An In atom (neighbours O at 2.03, 2.08, 2.10, 2.27 and 2.34 Å; nearest metal Zn at 2.93 Å; 2.61 Å from the defect) at interstitial H (charge +1; as a hydroxyl; nearest metals In at 2.6 Å, In at 2.6 Å, In at 3.0 Å, Ga at 3.0 Å and Zn at 3.3 Å) in reduced-density amorphous InGaZnO4 (ρ = 4.75 g cm⁻³) was studied in r²SCAN (remark: such values missed their lab check, which had only other elements; a learned potential made the glass), where its ¹¹⁵In quadrupolar coupling constant C_Q equals -362 MHz and its asymmetry parameter η of the electric field gradient tensor equals 0.80. Within r2SCAN+rVV10, adsorbed O3 on the NH-terminated TiN(111) surface, with NH groups occupying all of the next N positions (coverage 1.08 per nm², intact) (remark: not checked against measurements; an idealized termination; at best metastable, as a reacted form is lower in r2SCAN+rVV10; a bond of the surface opens) is found to have an adsorption energy (negative if bound) of -3.21 eV. As on N's site in wurtzite AlN (P63mc) (charge +1, spin 1/2, about C3v symmetry, nucleus: Al with 3 N at 1.85 to 1.86 Å and 1 As at 2.47 Å, 2.47 Å from the atom with the most spin) was studied in HSE06 (remark: the isotropic part lacks core polarization), where its isotropic ²⁷Al HFCC equals -32.6 MHz and its axial hyperfine coupling constant b of ²⁷Al with A∥ = a + 2b equals 8.81 MHz. Within r2SCAN + Landauer transport, the Σ19 (331)[1-10] symmetric tilt grain boundary in fcc Au (remark: this method missed its lab check) is found to have a RA product of 0.310 fΩ m², an average reflection probability R of 21.6 % and a Landauer conductance per unit area of 0.6971 ×10¹⁵ S/m². Within HSE06 (partly with r2SCAN force constants) + T-matrix and Boltzmann transport, a F-for-C substitution in 4H-silicon carbide (#186) (4H polytype, hexagonal (h) C site, charge +1, F relaxed off the site, no free-carrier scattering, 1e20 defects/cm³, averaged over directions) (remark: the same calculation in r2SCAN missed its lab check on dopants that give free carriers; from a small supercell, whose images affect the defect strongly) is found to have a κ_lat at 300 K with the defects modeled as pure mass disorder of 456 W/(m·K). Within ωB97X-D3(BJ), the gas-phase reaction HfCpCl3 + cyclo[OSiH2OSiH2] → Hf(OSiH2OSiH2Cl)CpCl2 (second reactant: a molecular model of a siloxane ring of two Si; surface modeled: silica) is found to have an activation entropy ΔS‡ at 298 K and 1 bar for the singlet pathway from isolated reactants of -189.4 J/(mol K) and a zero-point energy correction to the activation enthalpy from separated reactants (singlet pathway) of 4.5 kJ mol⁻¹. gaseous PH2Cl (name: chlorophosphine) was studied in PBE0-D3(BJ)//ωB97X-D3(BJ), where its vertical ionization potential equals 10.10 eV. Within r2SCAN+rVV10, intact Zn–O bond near the amorphous Al2O3/amorphous InGaZn4O7 interface (0.1 Å into the amorphous InGaZn4O7 from interface 2, total charge 0, reaction: Zn-O + H2O → Zn-OH + H-O) (remark: one path at one site in one model; the bonds that change differ from those named; an end point may not be fully relaxed; not checked against measurements) is found to have a relative energy of the initial state (zero: separated neutral site and H2O gas molecule) of -0.13 eV. Within RPBE ΔSCF on r2SCAN+rVV10 geometries, a surface W atom (bonded to 10 W, and to O and C of the adsorbate; 0.1 Å above the adsorbate-free surface's top heavy atom; one of 3 alike) beside reacted tricarbonyl(1,3-cyclohexadiene)ruthenium (split into C8H8O2Ru (on W) and CO (on W)) on bare W(110) (coverage 0.88 per nm²) (remark: its lab check passed, but had no case like this; other products may be lower) is found to have a BE(W 4f7/2) relative to the Fermi edge with single-line experimental calibration of 31.59 eV and an EB(W 4f7/2) − EB(substrate W 4f7/2) of 0.20 eV. a 3-layer stack of BN in Ab Bc Cb stacking (sites lettered from the bottom, anions in capitals) was studied in rev-vdW-DF2 (remark: not checked against measurements), where its valence-band maximum (VBM) vs. vacuum above the slab equals -5.900 eV and its vacuum-aligned CBM (top-side vacuum reference) equals -1.700 eV. Within PBEsol on HSE06 geometries, a Ti-for-Zr substitution in baddeleyite (zirconia) (charge -2, spin 1, about C1 symmetry, nucleus: Zr with 7 O at 1.98 to 2.32 Å, 3.93 Å from the atom with the most spin) (remark: not checked against measurements) is found to have a CQ(⁹¹Zr) of -32.9 MHz. Within r2SCAN+rVV10//rev-vdW-DF2, the elementary step AlH(CH3)2Cl* → AlH(CH3)Cl* + CH3* on NiAl(110) with mixed Al/Ni termination (remark: the same calculation in rev-vdW-DF2 missed its lab check; an earlier saddle may be higher) is found to have an intrinsic activation energy of the surface step, from the adsorbed reactant of 0.26 eV. The Si-H pair (Si_Hf–H_i) in baddeleyite-type hafnium oxide (in its lowest form at each charge) was studied in HSE06 (remark: not checked against measurements), where its defect level E(+1/-1) − Ev, hydrostatic strain with ΔV/V₀ = -1.5% equals 3.517 eV, its defect level E(+1/-1) − Ev, hydrostatic strain with ΔV/V₀ = +1.5% equals 3.433 eV, its thermodynamic transition level ε(+1/-1) relative to the valence band maximum under -2% biaxial strain in the (001) plane equals 3.720 eV, its thermodynamic transition level ε(+1/-1) relative to the valence band maximum under +2% biaxial strain in the (001) plane equals 3.335 eV, its thermodynamic transition level ε(+1/-1) relative to the valence band maximum, uniaxial stress along [100] giving -1% strain equals 3.553 eV and its thermodynamic transition level ε(+1/-1) relative to the valence band maximum, uniaxial stress along [100] giving +1% strain equals 3.373 eV. Within HSE06 on r2SCAN+rVV10 geometries, Sc-substituted polar orthorhombic Hf0.5Zr0.5O2 with Sc on 6.25% of cation sites and 1.56% of the O sites vacant to compensate it ((111) film at +1% biaxial strain, one quasi-random Hf15Zr15Sc2O63 cell, lowest unconstrained path found for polarization reversal in 32 formula units) (remark: not checked against measurements) is found to have a switching barrier Eb of 44.5 meV per formula unit. gaseous Cu(OMe)2⁻ (singlet, anion of: dimethoxocopper) was studied in ωB97X-D3(BJ), where its ZPE equals 2.183 eV. Within BEEF-vdW on rescaled rev-vdW-DF2 geometries, substitutional Ru at the Ti site 4.6 Å below the Si/Ti-terminated C54-TiSi2(131) surface (axes a < b < c) (remark: the same calculation in rev-vdW-DF2 missed its lab check on pure metals) is found to have a substitutional formation energy E_form (Ru supplied by solid ruthenium, Ti removed to solid titanium) of 0.23 eV. polar orthorhombic Pca2₁ HfO2 with a proton bound to O at the 180° domain wall on (010) (with the tetragonal pattern reversed and the polar layers in register, which is locally Pbca, charge +1, defect at (0.25, 0.25, 0.25) of the non-polar parent's cell, 4-fold O site, one defect per 53 Å² of wall, wall moving with oxygen crossing the cation plane) was studied in PBEsol on r2SCAN+rVV10 geometries (remark: not checked against measurements), where its domain-wall motion barrier without the defect, for the same wall area equals 0.806 eV. Within PBEsol, a rutile TiO2/ZrO2 (001) superlattice (7 and 1 cation planes in turn, stress-free, space group Pmna, the ideal rutile cell's axes a ≤ b, single domain at 0 K and fixed strain) (remark: the same calculation in r2SCAN+rVV10 missed its lab check; undoped rutile TiO2 comes out much too soft) is found to have an out-of-plane εr between E = ±1 MV/cm of 253, an out-of-plane polarisation induced by a field of 1 MV/cm of 22.35 μC/cm2 and a capacitive energy density with an electric field of 1 MV/cm across the layers of 9.82 J/cm³. Within r2SCAN+rVV10, the band of the Si-Cl stretch of Cl bonded to Si (mixed with the motion of the slab's own bonds; one mode per cell) at the reacting site before the step Cl* + H* → HCl(g) (at the two atoms of one dimer (Si-Cl and Ge-H)) on (2×1)-reconstructed Si(001) with all other surface sites left bare (2.4 nm² cell) (remark: not checked against measurements; this method's intensities are noisy on Si and Ge, and weak ones by twofold or more) is found to have an out-of-plane IR intensity per cell of 24 km/mol. Heusler Cu2TiAl was studied in r²SCAN (remark: not checked against measurements), where its AFS (sum of spin-up and spin-down) equals 26.6 Å⁻², its mean Fermi velocity vF equals 5.52 ×10⁵ m/s and its DOS at EF equals 0.401 states/(eV atom). the reaction Al(C2H5)2(acac)* → Al(C2H5)(acac)* + C2H5* on Al-terminated RuAl(100) (acac: acetylacetonate) was studied in r2SCAN+rVV10//rev-vdW-DF2 (remark: this method puts whole depositions too far uphill), where its reaction energy with each species adsorbed separately equals -0.06 eV. Si-Si cleavage by OH⁻(aq) in SiGe modeled as the Si(GeH3)2(OH)-SiH3 cluster (3 further explicit waters, etchant at 1 mol/L, associative path) was studied in ωB97M-V/C-PCM//B3LYP-D4 (remark: this method missed its lab check; the change with temperature is unreliable), where its log10 of the per-bond transition state theory rate in s⁻¹ at 80 °C in 1 M etchant equals 5.6. Within r²SCAN, an O atom (bonded to 1 Ga and 3 Zn at 1.86 to 2.10 Å) in amorphous multicomponent oxide with In, Ga and Zn cations in a mole ratio of 1:1:4 (defect-free, quenched sample 2) (remark: such values missed their lab check; a learned potential made the glass; the sign means little, as η is near 1) is found to have a ¹⁷O QCC (C_Q) of -2.76 MHz and an asymmetry parameter η of the electric field gradient tensor of 0.96. Within rev-vdW-DF2//r2SCAN+rVV10, the etch step (*O)2Si(OH)2 + H2O(g) + H2O(g) → (*O)Si(OH)3 + *OH + H2O(g) (H2O breaking the Si-O back bond, with a second H2O as the proton's relay) on α-quartz SiO2(0001) with 9.7 geminal silanols per nm² (1.44 nm² cell) (remark: r2SCAN+rVV10 missed its lab check on barriers) is found to have an E(TS) − E(adsorbed reactants) of 2.01 eV, a barrier height relative to the separated reactants of 0.93 eV and an energy barrier for the back reaction from the adsorbed product complex of 0.57 eV. Within r²SCAN, Ca-substituted polar orthorhombic HfO2 with Ca on 6.25% of cation sites and 3.12% of the O sites vacant to compensate it (stress-free, one quasi-random Hf30Ca2O62 cell, single domain, axis 1 the long one and 3 along the polarization as counted from fluorite) (remark: not checked against measurements) is found to have an elastic stiffness coefficient c11 (Voigt notation) of 353 GPa, an elastic stiffness coefficient c22 (Voigt notation) of 378 GPa, an elastic stiffness coefficient c33 (Voigt notation) of 384 GPa, an elastic stiffness coefficient c23 (Voigt notation) of 127 GPa, an elastic stiffness coefficient c13 (Voigt notation) of 109 GPa and an elastic stiffness coefficient c12 (Voigt notation) of 138 GPa. BHCl* dissociation to BH* + Cl* at the (111) surface of nickel was studied in r2SCAN+rVV10//rev-vdW-DF2 (remark: the same calculation in rev-vdW-DF2 missed its lab check; the saddle has no imaginary mode on a rigid slab), where its intrinsic activation energy of the surface step, from the adsorbed reactant equals 0.40 eV. Within PBEsol + Boltzmann transport, CsCl-type IrAl(110) roughened by a half-monolayer strip of its own atoms between two straight steps (steps about 12.7 Å apart, 76 Å² surface cell) (remark: the same calculation in r2SCAN missed its lab check on pure metals) is found to have a degree of diffuse electron scattering, 1 - p (0 when purely specular) of 0.419, a direction-averaged (ρ − ρ_bulk)·d per surface of a thick film of 17.09 μΩ cm nm, a product of film thickness and extra resistivity from each surface of a thick film, in the [001] direction along the step edges of 9.71 μΩ cm nm and a per-surface coefficient of the 1/thickness term in thick-film resistivity along [1-10], across the steps of 24.18 μΩ cm nm. the P21/c monoclinic phase of Hf0.5Zr0.5O2 with Sc dopants at 18.8% of cation sites and charge-neutralizing O vacancies at 4.69% of sites (stress-free, one quasi-random Hf13Zr13Sc6O61 cell) was studied in HSE06 on r2SCAN+rVV10 geometries (remark: not checked against measurements; the polar phase is strongly distorted; a more distorted form of the stress-free polar phase is lower), where its HOMO energy relative to the polar Pca2_1 phase, anion-aligned equals -0.07 eV and its conduction band minimum relative to that of the polar Pca21 phase (aligned at the anions) equals -0.30 eV. An H atom (neighbours Zn at 1.68 Å (which has 4 O), Zn at 2.00 Å (5 O), Zn at 2.24 Å (4 O); nearest O at 2.14 and 2.21 Å) with the most spin in its sphere at interstitial H (charge 0; as H on metal; nearest metals Zn at 1.7 Å, Zn at 2.0 Å, Zn at 2.2 Å, Zn at 2.7 Å and Zn at 2.8 Å) in amorphous indium zinc oxide with an atomic In:Zn ratio of 1:3 was studied in HSE06 on r2SCAN geometries (remark: a learned potential made the glass; the structure isn't a minimum in HSE06; this form is never the stable one in HSE06), where its s-channel spin population in the atom's projector augmented-wave sphere equals 0.236 electrons. Within HSE06 on r2SCAN geometries, an In atom (bonded to 6 O; to 5 O without the defect; 3.92 Å from the defect) at an O vacancy (charge +2; the missing O was bonded to 2 In and 1 Ga; nearest metals In at 2.1 Å, In at 2.2 Å, Ga at 2.2 Å, In at 3.2 Å and In at 3.9 Å) in amorphous In-Ga-Zn oxide (In:Ga:Zn = 4:1:1) (remark: such values missed their lab check, which had only other elements; a learned potential made the glass) is found to have a ¹¹⁵In quadrupolar coupling constant C_Q of 315 MHz. The N-H pair (N_O–H_i) in anatase titanium dioxide (charge +1, spin 1/2, about Cs symmetry) was studied in DD-PBE0 on HSE06 geometries (remark: this charge is never the stable one), where its sum of H atomic spin populations equals 0.05 electrons, its sum of N atomic spin populations equals 0.75 electrons, its sum of O atomic spin populations equals 0.23 electrons and its sum of Ti atomic spin populations equals -0.03 electrons. GaN with 33.3% cation-site Yb doping in the layered-hexagonal (h-BN-type) phase, layers held planar (stress-free, one quasi-random Ga32Yb16N48 cell) was studied in HSE06 on r2SCAN+rVV10 geometries (remark: not checked against measurements; 4f levels left out), where its valence-band-edge shift from the wurtzite phase, referenced to the anions equals 0.83 eV and its E_CBM − E_CBM(wurtzite), aligned at the anions equals -0.08 eV.